Simulation summary

t-phase Hf0.5Zr0.5O2 (P42/nmc) with 6.25% Al (cation-site basis) and 1.56% compensating O vacancies (O-site basis), epitaxially strained to the (111) plane of the polar phase at -1% biaxial strain, in its own lowest-energy orientation, single Hf15Zr15Al2O63 SQS by PBEsol (remark: not checked against measurements; the tetragonal cell is distorted, and is tetragonal only on average) → min(apc, bpc, cpc) 5.045 Å, middle pseudocubic lattice parameter 5.068 Å, longest pseudocubic axis 5.175 Å